First-principles data

a (112̄0)-oriented hexagonal SSeTlY surface in P6₃mc, no. 186 (4.0 Å thick) was studied in HSE, where its electron affinity (EA) equals 2.57 eV. Within r²SCAN, triclinic Hf₃RuSZr₃ in P1, no. 1 is found to have a crystallographic density Dx of 9.508 g/cc, a nearest-neighbor distance averaged over all atoms of 2.492 Å, a lattice parameter a of 5.207 Å, a b-axis lattice constant of 5.884 Å, a c lattice constant of 5.887 Å and an average distance from Zr to the nearest atom of 2.447 Å.